Calculations on In₂V₂O₇ (space group C2/m, no. 12) with PBEsol yield a volume of 13 Å³ per atom. With PBEsol, we obtain for MgZn₅O₆ (space group C2/m, no. 12) a volume of 10 Å³ per atom. Calculations on substitutional Si on the O site (Si_O) in rhombohedral BaTiO₃ (1 out of 21) with r2SCAN+D3(BJ) (remark: doubtful: it includes the strain energy of another functional's geometry) yield a substitution energy of 10.4 eV. With PBEsol, we obtain for a neutral Rh vacancy defect (Vac_Rh) (next to 3 Ga, 4 La and 3 Rh) in La₃Rh₄Ga₂ (space group C2/m, no. 12) (27 atoms/cell) a density of states within about 0.4 eV of the Fermi level of 0.654 states/eV per atom. Calculations on the (100) facet of ScGeTaO₆ (space group P4₂nm, no. 102) (7.0 Å thick film) with HSE06 yield an ionization potential of 8.7 eV. With PBEsol, we obtain for the (100) surface of BaMgAuGa2 (space group Imm2) (6.7 Å film) (remark: doubtful) a density of states within about 0.2 eV of the Fermi level of 0.633 states/eV per atom. With HISS, we obtain for a slab model of the (100) surface of BaRh₂GeP (thickness of about 8 Å, with substitution of the outermost Rh by Co) a calculated band gap of 0.0 eV. Calculations on ordered Al₀.₆In₀.₄P₀.₄Sb₀.₆ (space group Imm2, no. 44) with HSE06 yield a calculated band gap of 1.5 eV. Calculations on the (100) facet of Zr₂BN (space group Cmcm, no. 63) (8.3 Å thick film) with PBEsol yield a surface energy of 2.9 J/m². With PBEsol, we obtain for the (10-10) surface of Sr2MgNiIn6 (space group P-3m1) (17.9 Å film) (remark: doubtful) a density of states within about 0.2 eV of the Fermi level of 0.546 states/eV per atom. Calculations on Ru2ZnO6 (space group P42/mnm) with vdW-DF2 (remark: doubtful: the average over energy may be far from the value at the Fermi level itself, and can even change the other way) yield a density of states within about 0.4 eV of the Fermi level of 0.592 states/eV per atom. With HSE12, we obtain for RbCaCO₃F (space group P6̄m2, no. 187) (remark: doubtful) a hole mass (harmonic mean over directions) of 1.641 m_e. With PET-MAD-S 1.6 (machine-learned potential), we obtain for a neutral In vacancy defect (Vac_In) (site 4 of 4) in ordered InP₀.₇₅As₀.₂₅ (space group P3m1, no. 156) (32 atoms per supercell, pure elements as reference) a defect formation energy of 4.3 eV. Calculations on the (100) facet of CaZn₂AlSi (space group Imm2, no. 44) (12.0 Å thick film) with r2SCAN+D3(BJ) (remark: doubtful: it includes the strain energy of another functional's geometry) yield a surface energy of 1.3 J/m². Calculations on the (001) facet of TiPd₈ (space group I4/mmm, no. 139) (7.7 Å thick film) with HSE06 yield a density of states within about 0.2 eV of the Fermi level of 0.393 states/eV per atom. With LDA, we obtain for the (101̄0) facet of Ga₃As₂Sb (space group P31m, no. 157) (18.5 Å thick film) an electron affinity of 4.5 eV. With rev-vdW-DF2, we obtain for a neutral Ta vacancy in Ta3V3Rh2 (space group R32) (32-atom cell) a density of states within about 0.4 eV of the Fermi level of 0.980 states/eV per atom. With PBEsol, we obtain for Cd₃Zn₃Te₃SSe₂ (space group Cm, no. 8) a volume of 27 Å³ per atom. With HSE06, we obtain for the (101̄1) facet of Au₇Ag₆ (space group R3̄m, no. 166) (13.9 Å thick film) (remark: doubtful: it includes the strain energy of another functional's geometry) a surface energy of 0.8 J/m². Calculations on the (100) facet of Mg₂Ru₂P (space group P4/mbm, no. 127) (6.0 Å thick film) with r2SCAN+SOC (remark: doubtful) yield a density of states within about 0.2 eV of the Fermi level of 0.465 states/eV per atom. With optB88-vdW, we obtain for CdI2-type PdTe₂ a density of states within about 0.4 eV of the Fermi level of 0.491 states/eV per atom. Calculations on Co₂FeNi (space group Pmm2, no. 25) with PBEsol yield a largest spin moment on one atom of 2.406 μB, a magnetocrystalline anisotropy (positive for an easy axis) of -0.050 meV/atom, a magnetocrystalline anisotropy per volume (positive for an easy axis) of -0.768 MJ/m³ and an orbital moment of the most magnetic element of 0.049 μB. Calculations on a sheet of TaMo4S10 (space group Cm) (1 layer) with r2SCAN+SOC yield a density of states within about 0.2 eV of the Fermi level of 0.200 states/eV per atom. Calculations on the (110) facet of Ag₇Al₃ (space group Pmm2, no. 25) (9.4 Å thick film) with HSE06 yield a work function of 4.4 eV. Calculations on RuPtO₄ (space group P2₁/c, no. 14) with PBEsol yield a lowest optical phonon at the zone centre (negative if imaginary) of 105.4 cm⁻¹. With r2SCAN, we obtain for P substituting for O (site 4 of 4) in SrVSi2O7 (space group Cmcm) (1 in 28) a net spin moment of the cell of 3 μB and a largest spin moment on one atom of 0.780 μB. With PBEsol, we obtain for the (110) facet of TiTcCoSn (space group F4̄3m, no. 216) (4.3 Å thick film) a density of states within about 0.2 eV of the Fermi level of 1.057 states/eV per atom, a spin polarisation near the Fermi level of -31.12 % and a largest spin moment on one atom of 0.389 μB. With r2SCAN, we obtain for BaPd₆Ge₄ (space group P6̄m2, no. 187) a lattice constant a of 7.275 Å and a lattice constant c of 4.155 Å. With LDA, we obtain for the (101̄0) facet of La₃In₂Ga (space group P3̄m1, no. 164) (18.8 Å thick film) a density of states within about 0.2 eV of the Fermi level of 0.713 states/eV per atom. Calculations on NaHgF3 (space group R3c) with HSE06 yield a volume of 15 Å³ per atom. With optB88-vdW, we obtain for substitutional Ag on the Cu site (Ag_Cu) in Cu₂HgGeSSe₃ (space group Cm, no. 8) (1 out of 8) (remark: doubtful: it includes the strain energy of another functional's geometry) a substitution energy of 0.3 eV. Calculations on a nanosheet of PbB₂O₃F₂ (space group P31m, no. 157) (1-layer slab) with r2SCAN+rVV10 yield a mean distance to the nearest neighbour of 1.514 Å, a height between the outermost atoms of 3.124 Å and a lattice constant a of 4.595 Å.